First-principles data

LiAuF4 (space group C2/c), F vacancy, site 8f at 0.13 0.34 0.18, in the growth that favours it most / r²SCAN with HSE06 band edges / formation energy for E$_{F}$ in the middle of the band gap: 1.35 eV